First-principles data

PBE+D3(BJ) gives TaPtS₄ in #10 a ΔHf of -0.7 eV atom⁻¹.
PET-MAD-S 1.6 (machine-learned potential) predicts that PdCd₃ in #221 has a ΔHf of -0.2 eV atom⁻¹.
LDA predicts that Cu2NiPbS4 in I-4 (remark: doubtful: it includes the strain energy of another functional's geometry) has a ΔHf of -0.4 eV atom⁻¹.
LDA predicts that Cd₅Ge₃O₈ in #8 (remark: doubtful: it includes the strain energy of another functional's geometry) has a ΔHf of -1.1 eV atom⁻¹.
PBEsol gives ZrCo6Ge3Si3 in P-6m2 a ΔHf of -0.6 eV atom⁻¹.
PBE gives Fe₄CoPtNi₄ in #6 a ΔHf of -0.1 eV atom⁻¹.
LDA gives Cd₆S₃SeTe₂ in #156 (remark: doubtful: it includes the strain energy of another functional's geometry) a ΔHf of -0.5 eV atom⁻¹.
PBE gives Pb2ZrTiO6 in P4mm a ΔHf of -2.4 eV atom⁻¹.
PBE predicts that Ag₃CuI₄ in #166 has a ΔHf of -0.2 eV atom⁻¹.
PBE+U predicts that Mg₃FeCoO₆ in #167 has a ΔHf of -2.1 eV atom⁻¹.
LDA gives Pt₂Pd₂GeSn in #47 (remark: doubtful: it includes the strain energy of another functional's geometry) a ΔHf of -0.3 eV atom⁻¹.
PBE predicts that MnSn3Te4 in Pm-3m has a ΔHf of -0.2 eV atom⁻¹.
SevenNet-0 (machine-learned potential) gives Mg₃SSe₂ in #119 a ΔHf of -1.3 eV atom⁻¹.
r²SCAN predicts that Si₂CGe in #8 has a ΔHf of 0.2 eV atom⁻¹.
TPSS predicts that TaNbV₂O₁₀ in #38 (remark: doubtful: it includes the strain energy of another functional's geometry) has a ΔHf of -2.4 eV atom⁻¹.
PET-OMat-S (machine-learned potential) predicts that GeSi₇ in #146 has a ΔHf of 0.2 eV atom⁻¹.
MACE-MPA-0 (machine-learned potential) predicts that Ba₂ZrNbO₆ in #123 has a ΔHf of -3.1 eV atom⁻¹.
PW91 predicts that Mg₂CdCaS₄ in #8 (remark: doubtful: it includes the strain energy of another functional's geometry) has a ΔHf of -1.4 eV atom⁻¹.
r²SCAN gives KLiBi2O6 in R3m a ΔHf of -1.0 eV atom⁻¹.
LDA predicts that Ta₂NbN₃ in #174 (remark: doubtful: it includes the strain energy of another functional's geometry) has a ΔHf of -1.8 eV atom⁻¹.
PET-OMat-S (machine-learned potential) predicts that Co₂VSi₆ in #164 has a ΔHf of -0.3 eV atom⁻¹.
PBE predicts that LuScO₃ in #156 (remark: doubtful: it includes the strain energy of another functional's geometry) has a ΔHf of -3.5 eV atom⁻¹.
PBE predicts that Cd5Hg2SeTe6 in Imm2 has a ΔHf of -0.4 eV atom⁻¹.
LDA gives NbInBi in Cc (remark: doubtful: it includes the strain energy of another functional's geometry) a ΔHf of 0.0 eV atom⁻¹.